Computed values

When a sheet of NpO2F2 (two layers, parallel, O over F) is calculated with PBEsol+U+SOC, the magnetic moment per atom is 0.20 μ_B/atom. We ran B3PW91 on FeZnNa2F6 in C2/m, no. 12 (SL with (m, n) = (1, 1)) and found that its magnetic moment per atom is 0.40 μ_B/atom. We ran r²SCAN on CuCo4Ta in F-43m, no. 216 and found that its magnetic moment per atom is 0.92 μ_B/atom. When MoBO4 in I-4 is calculated with rSCAN, the magnetic moment per atom is 0.17 μ_B/atom. We ran GGA-PBEsol on NiPtCo in P-6m2, no. 187 and found that its magnetic moment per atom is 0.99 μ_B/atom. When Lu2NbVCo8 in P-4m2 (1 + 1 superlattice) is calculated with TASK, the magnetic moment per atom is 1.04 μ_B/atom. We ran r²SCAN on Co8NiPd in Pmmm (1 + 1 superlattice) and found that its magnetic moment per atom is 1.56 μ_B/atom. We ran GGA-PBEsol on Pt4CoNi in P4/nmm and found that its magnetic moment per atom is 0.68 μ_B/atom.